Crystal  Space group  System  Method  Result
V5Mo4  I4/mmm  (110) surface, 6.4 Å film  MACE-MPA-0 (machine-learned potential)  surface energy σ 2.77 J m-2
SrCa2In2Ge  Cmcm, no. 63  -  PET-MAD-S 1.6 (machine-learned potential)  formation energy per atom -0.62 eV atom⁻¹